Simulation summary

- tetragonal KBaCo<sub>2</sub>O<sub>4</sub> in I-4, tetragonal: hybrid DFT (HSE06) electronic band gap at the HSE06 level 2.25 eV
- tetragonal Fe<sub>2</sub>SbO<sub>6</sub> in P-42<sub>1</sub>m, tetragonal: DFT (r2SCAN) atomic volume 10.7 Å³/atom